Formula	Symmetry	Case	Theory	Remark	Result
low-density a-InGaZnO4 model with ρ = 4.75 g·cm⁻³	-	O atom (bonded to 2 Ga and 1 Zn; 2.90 Å from the defect) at an O vacancy holding one H (charge -1; as H on metal; the missing O was bonded to 2 In, 1 Ga and 1 Zn; nearest metals Ga at 1.7 Å, Zn at 2.6 Å, In at 2.6 Å, In at 3.0 Å and Zn at 3.4 Å)	LAK on r²SCAN geometries	such values missed their lab check; a learned potential made the glass; it may ionize in a larger cell; metals trap two of the electrons, and in HSE06 such forms are almost never as stable as charge +1; includes a lasting rearrangement of the glass	¹⁷O NMR quadrupolar coupling parameter C_Q 4.99 MHz
silicon (100) surface (2×1) whose dimers each carry one hydrogen atom and one OH group, with all the groups on the same side of the row	-	surface O atom (bonded to Si, and to Si of the adsorbate; level with the adsorbate-free surface's top heavy atom) beside the adsorbed product of the step O-H* + SiMe3(NMe2) → O-SiMe3* + HNMe2, adsorbed at a surface density of 0.85 × 10¹⁴ per cm²	r²SCAN on r²SCAN+rVV10 geometries	the product may have lower forms	net Bader charge of the oxygen atom in the ground state -1.66 e; atoms-in-molecules (AIM) charge on O with the core vacancy present and its charge counted -0.97 e
amorphous SiO2 with 4.1×10¹⁴ OH/cm²	-	reaction EtSH → SEt* + H* (by S-H scission, opening one of the surface's Si-O bonds; EtSH = ethanethiol), 1.45 nm² surface unit cell	ωB97M-V//r²SCAN+rVV10	r2SCAN+rVV10 missed its lab check on barriers; a lower path may exist; one patch of a glass that a learned potential made; the slab has a lower form	surface reaction barrier starting from the adsorbed state 1.96 eV; TS energy relative to separated reactants 1.16 eV
zinc-blende SiC	-	carbon–silicon divacancy, 3C polytype, charge 0, spin 1, about C3v symmetry, nucleus: Si with 4 C at 1.83 to 1.91 Å, 1.83 Å from the atom with the most spin, mean of 6 alike	DFT-HSE06	the isotropic part lacks core polarization	²⁹Si principal hyperfine coupling constant (smallest in magnitude) 9.62 MHz; ²⁹Si principal hyperfine coupling constant (intermediate in magnitude) 10.8 MHz; ²⁹Si A-tensor eigenvalue of greatest magnitude 11.5 MHz
free-standing (111) slab of polar orthorhombic (Pca21) HfO2 with 5 cation layers	-	polar c axis, -3% in-plane biaxial strain, 1 OH⁻ on the P+ face and 1 H⁺ on the P− face per 42 Å²	r²SCAN+rVV10	not checked against measurements	average bond length d_avg of O coordinated to 3 metal atoms at the surface with positive polarization charge 2.14 Å; average Bader charge on O atoms bonded to 3 cations at the positively polarized surface -1.32 e; average bond length d_avg of O coordinated to 4 metal atoms at the surface with positive polarization charge 2.15 Å; average Bader charge on O atoms bonded to 4 cations at the positively polarized surface -1.33 e; d_avg(OH–cation) for 2-fold coordination at the positive polar surface 2.21 Å; average Bader charge of OH coordinated to 2 cations on the positively polarized surface -0.69 e
Ru(0001) + 4.0 Cl nm⁻² (terrace)	-	etch step *RuCl + *Cl → RuCl2(g) (the Ru is an adatom, and takes Cl from the terrace), surface unit cell of 1.01 nm²	rev-vdW-DF2//r²SCAN+rVV10	not checked against measurements; a higher saddle may lie on the way; the open-shell product is less sure	largest cumulative energy rise from any state to a later one on the reaction and desorption pathway 5.10 eV
reaction CH3C(CH2)N* + O* → CH3C(CH)N* + OH* on the Mo(111) surface	-	-	harmonic transition-state theory on RPBE//rev-vdW-DF2	-	common logarithm of the rate constant of the forward reaction in s⁻¹ per site, at 200 °C and unit coverages 5.3; common logarithm of the rate constant of the forward reaction in s⁻¹ per site, at 300 °C and unit coverages 6.6; common logarithm of the rate constant of the forward reaction in s⁻¹ per site, at 400 °C and unit coverages 7.6; lg(k_rev/s⁻¹) at 300 °C, site-normalised, unit coverages 4.4
α-Si3N4	P31c	As-for-N substitution, Wyckoff position 6c, coordinated by 3 Si at an average distance of 1.73 Å	DFT-r2SCAN	-	shortest As–N separation, defect charge +4 2.14 Å; magnitude of the As displacement from its lattice site for defect charge +4 1.96 Å; shortest As–N separation, defect charge +2 2.16 Å; magnitude of the As displacement from its lattice site for defect charge +2 1.02 Å; shortest As–Si separation, defect charge +1 2.16 Å; magnitude of the As displacement from its lattice site for defect charge +1 0.65 Å